{"compound": "surface reaction AlCl(a) → Al(a) + Cl(a) over Al/Rh-terminated RhAl(110) precovered by O at 8.9 per nm²", "system": "1.01 nm² cell", "method": "rev-vdW-DF2", "remark": "this method missed its lab check on clean surfaces' barriers; the saddle has no imaginary mode on a rigid slab; the surface itself rearranges; the layer rearranges into a higher form than its reference, and a lower one may exist; may include a further rebuilding of the surface", "transition-state energy relative to that on the clean surface, both referenced to the gas phase [eV]": -0.97}
{"compound": "Al-terminated NiAl(100) slab with adsorbed cyclo[C(CHCH₂)CHCHCHCH]", "method": "rev-vdW-DF2", "Bader charge on the adsorbate (net) [e]": -2.23, "Δφ on adsorption at 1.0 nm² per adsorbate [eV]": -0.50, "ω_max of the adsorbate (harmonic) [cm^-1]": 3104}
{"compound": "amorphous SiO2 on amorphous InGaZnO4 (model 2)", "system": "Ga atom (bonded to 4 O at 1.82 to 1.89 Å; 3.7 Å from the defect's centre; 1.5 Å into the amorphous InGaZnO4 from the interface) at C on O's site with added F (charge +5; 4.4 Å into the amorphous InGaZnO4 from the interface) in a stack", "method": "HSE06", "remark": "one small model of the interface; includes a wider rearrangement of the stack; an unsure alignment; atoms move off their sites", "q_IAO(Ga) in the ground state [e]": 1.12}
{"compound": "SiH₃Cl on Si-terminated NbSi₂(10-12) with 16.3 F atoms per nm² preadsorbed", "system": "1.53 nm² cell", "method": "RPBE//rev-vdW-DF2", "remark": "the same calculation in rev-vdW-DF2 missed its lab check on clean surfaces; the surface itself rearranges; an adsorbed state may be short-lived; it may split as it lands; the layer has a lower arrangement that the search missed; may include a further rebuilding of the surface; it binds differently on the clean surface", "change in adsorption energy relative to the clean surface (positive = weaker binding) [eV]": 0.37}